DFT results

r2SCAN+rVV10 run on cubic Tl₃Te₄ [I-43d] finished: net magnetic moment = 0.0 μB/atom
DFT-r2SCAN run on monoclinic RuAsTe [P2₁/c] finished: net magnetic moment = 0.0 μB/atom
r2SCAN+U run on trigonal SnMn₂O₆ [P-31m] finished: net magnetic moment = 0.7 μB/atom
r2SCAN+D4 run on AsP [Pnma] finished: net magnetic moment = 0.0 μB/atom